First-principles data

Crystal; Space group; Functional; Result
Ta4Nb3; R-3m; r²SCAN; "Fermi-level density of states g(E_F) in the presence of SOC 1.28 per eV per atom; E_coh with spin-orbit coupling 7.02 eV per atom"
Sr3LaY3Te8; R-3m; r2SCAN+rVV10; Fermi-level density of states g(E_F) in the presence of SOC 0.32 per eV per atom
Ta3Zn3C; Fd-3m; r²SCAN; "Fermi-level density of states g(E_F) in the presence of SOC 0.32 per eV per atom; E_coh with spin-orbit coupling 5.34 eV per atom"
Pt8Ga2Si; C2/m; r²SCAN; Fermi-level density of states g(E_F) in the presence of SOC 0.39 per eV per atom
NiAu2GaO4; P-3m1; r2SCAN+U; Fermi-level density of states g(E_F) in the presence of SOC 0.36 per eV per atom
K3Cr3TaSe8; R-3m; r2SCAN+rVV10; Fermi-level density of states g(E_F) in the presence of SOC 0.16 per eV per atom
Re6RhPt; P-6m2; r²SCAN; Fermi-level density of states g(E_F) in the presence of SOC 0.51 per eV per atom
Hf5Mn7; P-3m1; r²SCAN; "Fermi-level density of states g(E_F) in the presence of SOC 0.87 per eV per atom; E_coh with spin-orbit coupling 4.51 eV per atom"
La2NiPtP2; P-6m2; r²SCAN; "Fermi-level density of states g(E_F) in the presence of SOC 0.34 per eV per atom; E_coh with spin-orbit coupling 5.42 eV per atom"
Sr2PtRuO6; C2/m; r²SCAN; Fermi-level density of states g(E_F) in the presence of SOC 0.17 per eV per atom
La3NiSn3Ge2; P-62m; r²SCAN; Fermi-level density of states g(E_F) in the presence of SOC 0.54 per eV per atom
SrBi; C2/m; r2SCAN+rVV10; Fermi-level density of states g(E_F) in the presence of SOC 0.21 per eV per atom
Sr2Rh2Sn3; C2/m; r²SCAN; Fermi-level density of states g(E_F) in the presence of SOC 0.47 per eV per atom
Ag3SnSe2S2; C2; r2SCAN+rVV10; Fermi-level density of states g(E_F) in the presence of SOC 0.70 per eV per atom
ScRhCuSn; F-43m; r²SCAN; Fermi-level density of states g(E_F) in the presence of SOC 0.48 per eV per atom
Zr5Ga2Bi; I4/mcm; r²SCAN; Fermi-level density of states g(E_F) in the presence of SOC 0.91 per eV per atom